Calculated properties

Calculations on a (010)-oriented film of Au₄CuGa (about 11 Å thick ({001} on the underlying tetragonal axes), with Pd for the outermost Au) with hybrid DFT (HSE06) (remark: doubtful) yield a density of states within about 0.2 eV of the Fermi level of 0.387 states/eV per atom. Calculations on Ti₄NbCo₅(101) (space group P4/mmm) (11.4 Å film) with DFT-PBEsol yield a surface energy of 2.7 J/m2. Calculations on the (100) surface of Ti2NbCN2 (space group I4mm) (7.6 Å film) with DFT-PBEsol yield a surface energy of 3.2 J/m2. With hybrid DFT (HSE06), we obtain for double perovskite Y₂CoMnO₆(010) (8.3 Å film) a computed band gap of 0.0 eV. Calculations on neutral V_{Mg} (site 1 of 2) in Mg₂PtGaO₆ (space group R3) (40-atom cell) with DFT-PBEsol (remark: doubtful: the average over energy may be far from the value at the Fermi level itself, and can even change the other way) yield a density of states within about 0.4 eV of the Fermi level of 0.486 states/eV per atom. With DFT-PBEsol, we obtain for MnIrSi2 (space group C2/m) a volume of 12 Å³/atom. With DFT (r2SCAN), we obtain for BaPdSiGe₂ (space group I4mm) a lattice constant a of 4.543 Å and a lattice constant c of 10.21 Å. Calculations on neutral Kᵢ in TlSe-type KInS₂ (32-atom cell, from the pure elements) with DFT-PBEsol yield a defect formation energy of 2.1 eV.